DFT results

Within DFT-PBEsol, S-for-Al substitution at the metastable Σ5 (310)[001] STGB of θ-CuAl₂ (area per solute atom of 0.91 nm²) (remark: not checked against measurements; the solute relaxes over 1 Å off that site) is found to have an E_seg at the most stable segregation site, relative to a substitutional site in bulk CuAl₂ (negative if bound) of -1.51 eV.